Calculated properties

Crystal; System; Method; Remark; Result
clean Si(001)-2×1; "band of the rock of CH3 bonded to Ge (mixed with the scissor of GeH2 bonded to C and Si; the lower in wavenumber of 2 such; one mode per cell) at the reacting site after the step GeH3CH3(g) → GeH2CH3* + H* (at the two atoms of one dimer (bare Si and bare Si)), 2.4 nm² cell"; r²SCAN+rVV10; the product may have lower forms; contribution of the assigned motion to the band 68 %
the reaction SiH2Cl2* → SiH2Cl* + Cl* on Si-terminated C54-TiSi2(111) precovered with 1.7 C6H6 per nm²; 1.82 nm² cell; harmonic transition-state theory on RPBE//rev-vdW-DF2; the saddle has no imaginary mode on a rigid slab; "log10 of the reverse rate constant in s⁻¹ at 300 °C, per site at unit coverages 7.5; log10 of the reactive sticking coefficient at 300 °C, neglecting site blocking by the layer -8.2"
interstitial C at the Si-terminated CoSi₂(111) ∥ Ta-terminated WC-prototype TaN(0001) coincidence interface; Γ = 1/0.86 atoms/nm², 7:12 interface supercell, twisted by 10.9°, TaN lattice strained -2.2% and -2.2%; RPBE; "the same calculation in r2SCAN missed its lab check; an idealized interface, with no sites tried inside the TaN; it's nearly two separate defects in one place; the conductor would break within itself first"; Rice-Wang ΔW_sep per solute, solute retained on the cleaved CoSi₂ surface (< 0 embrittling) 0.77 eV
gaseous RhFCl2; name: dichlorofluororhodium; binary-encounter-Bethe (BEB) theory on G0W0 levels//ωB97X-D3(BJ); not checked against measurements; "maximum total electron-impact ionization cross section 12.9 Å²; incident electron energy at maximum ionization cross section 82 eV"
4H-silicon carbide; Pt_Si center, 4H polytype, charge -2, spin 1, on the hexagonal site of Si, about C3v symmetry, nucleus: Si with 4 C at 1.80 to 1.90 Å, 3.1 Å from the atom with the most spin, mean of 3 alike; r²SCAN on HSE06 geometries; "the ground state is unsure; the isotropic part lacks core polarization"; "Fermi-contact hyperfine coupling a for silicon-29 -12.1 MHz; ²⁹Si anisotropic HFCC A_aniso (A∥ = A_iso + 2A_aniso) -0.67 MHz"
tetragonal P42/nmc ZrO₂ with Tb substituting 12.5% of the cation sites and charge-compensating vacancies on 3.12% of the O sites; unstressed, disorder represented by a single Zr₂₈Tb₄O₆₂ quasirandom cell; r²SCAN; "not checked against measurements; the tetragonal cell is distorted, and is tetragonal only on average"; "pseudocubic lattice parameter, shortest axis 5.148 angstrom; intermediate pseudo-cubic cell parameter 5.149 angstrom; largest pseudocubic lattice parameter 5.181 angstrom"
adsorbed (CH₃)₃CNH₂ on Ru(0001) bearing 1.3 preadsorbed 2,4-dimethylpentadienyl (dmpd) groups per nm²; 1.59 nm² cell, dmpd: 2,4-dimethylpentadienyl; rev-vdW-DF2; this method missed its lab check on clean surfaces; chemisorption or physisorption energy (negative if bound) -1.23 eV
perovskite CaTiO₃ with 1 In and 1 Nb both substituting for Ti per 8 formula units; lowest-energy configuration found, zero stress, space group P1; DD-PBE0 on r²SCAN+rVV10 geometries; not checked against measurements; calculated band-gap energy 3.73 eV
product complex of the gas-phase abstraction Pt(CH3)3Cp + O → Pt(CH2)(CH3)2Cp + OH; triplet multiplicity; PBE0-D3(BJ)//ωB97X-D3(BJ); not checked against measurements; H_rel (298 K, separated reactants as zero) -49.1 kJ mol⁻¹
amorphous Ga-Zn oxide (Ga:Zn = 5:1); "H atom (neighbours Ga at 1.58 Å (which has 3 O), Zn at 1.85 Å (4 O); nearest O at 2.45 and 2.61 Å) at interstitial H (charge -1; as H on metal; nearest metals Ga at 1.6 Å, Zn at 1.9 Å, Ga at 3.0 Å, Ga at 3.2 Å and Ga at 3.2 Å)"; HSE06 on r²SCAN geometries; "such values missed their lab check, which had only other elements; a learned potential made the glass; usually not the lowest form at this charge"; "²H quadrupole coupling constant C_Q 0.085 MHz; η (EFG) 0.17"
GaSb (gallium antimonide); Cl hopping between interstitial positions, path: the lowest for long-range travel, charge -1; r²SCAN; "a rival form or path lies close; not checked against measurements"; "pressure derivative of the migration barrier, dE_m/dP -0.1 Å3; dE_m/dε for in-plane biaxial strain, (001) plane (ε > 0 in tension) 0 meV/%; smallest signed change in migration barrier per unit tensile strain over all orientations, uniaxial stress along [110] -51 meV/%; upper limit over orientations of the slope of hopping barrier versus tensile strain, uniaxial loading along [110] 51 meV/%"
gallium zinc oxide (amorphous, 1 Ga per 2 Zn); "O atom (neighbours Ga at 1.84 Å (which has 4 O), Zn at 1.96 Å (4 O), Zn at 2.02 Å (4 O), Ga at 2.12 Å (4 O); 2.95 Å from the defect) at an O vacancy holding one H (charge +1; as H on metal; the missing O was bonded to 2 Ga and 1 Zn; nearest metals Zn at 1.9 Å, Ga at 2.0 Å, Ga at 2.4 Å, Zn at 3.2 Å and Ga at 3.3 Å)"; HSE06 ΔSCF on r²SCAN geometries; "not checked against measurements; a learned potential made the glass; without the cell's charged background, about 0.2 eV higher per unit of positive charge"; O 1s core-level binding energy shift relative to the O average in the defect-free film 0.54 eV
pseudomorphic Si₀.₅Ge₀.₅ layer on the Si(001) substrate; "Si atom (bonded to 4 Si at 2.34 to 2.35 Å; 2.6 Å from the defect's centre; 7.5 Å into the Si from the interface) at interstitial H (charge -1; 7.3 Å into the Si from the interface) in a stack"; PBEsol ΔSCF on HSE06 geometries; "atoms' shifts narrowly missed their lab check; one small model of the interface; the frozen core made Si's shifts 12% too large in test molecules"; "Si 2p chemical shift relative to the same atom in the absence of the defect -0.41 eV; Si 2p ΔBE, initial-state part (with defect minus without, same atom) -0.38 eV; final-state term of ΔE_B(Si 2p) relative to the same atom in the defect-free model -0.03 eV"
bare Pnma-NiSi(010) (shortest cell edge along b); "Cl atom (bonded to P, and to Ni of the surface; one of 2 alike) of intact adsorbed PCl3, surface coverage 0.89 nm⁻²"; r²SCAN on r²SCAN+rVV10 geometries; "the thin slab distorts; the surface is metastable, as it has a lower form; at best metastable, as a reacted form is lower"; "Cl Bader charge (ground state) -0.49 e; Cl Bader charge (core-hole state, incl. hole charge) 0.00 e; core-hole-induced increase in the adsorbate's Bader electron count (overestimates CT) 0.59"
amorphous indium gallium zinc oxide with an atomic ratio of In:Ga:Zn = 3:1:2; "O atom (bonded to 2 In and 1 Ga; 3.99 Å from the defect) at interstitial H (charge -1; as a hydroxyl; nearest metals Ga at 2.3 Å, Zn at 2.6 Å, In at 2.7 Å, Ga at 2.8 Å and In at 2.8 Å)"; LAK on r²SCAN geometries; "such values missed their lab check; a learned potential made the glass; it may ionize in a larger cell; metals trap two of the electrons, and in HSE06 such forms are almost never as stable as charge +1"; ¹⁷O NMR quadrupolar coupling parameter C_Q 3.72 MHz
B diffusion into the Al-terminated RuAl(100) surface; 1.4 B atoms/nm², from the lowest-energy site within 2.15 Å below the surface to the lowest-energy site at a depth of 2.15–4.3 Å; BEEF-vdW on rescaled rev-vdW-DF2 geometries; "not checked against measurements; metastable, as a structure with a displaced host atom lies lower; a lower minimum on the outer side makes the barrier from there higher; not the effective barrier, as the route passes a lower minimum that would trap the atom"; energy of the saddle point relative to the starting site, without zero-point energy 0.59 eV